Computed values

ZrNiGe in Pnma; r2SCAN; volumetric mass density 7.93 g/cc; formation energy with respect to competing phases 33 meV/atom; cohesion energy 5.56 eV/atom; density of states at the Fermi energy 0.17 per eV per atom
Ge4LaO12Sr3 in Im-3m; r2SCAN+rVV10; volumetric mass density 6.44 g/cc; formation energy with respect to competing phases 73 meV/atom; cohesion energy 5.60 eV/atom; density of states at the Fermi energy 0.04 per eV per atom
Y2VO4(PO4) in I-4m2; r2SCAN; volumetric mass density 4.23 g/cc; formation energy with respect to competing phases 7 meV/atom; cohesion energy 6.53 eV/atom
ReS8TaW2 in Pmmn; r2SCAN+rVV10; volumetric mass density 7.51 g/cc; formation energy with respect to competing phases -18 meV/atom; cohesion energy 5.78 eV/atom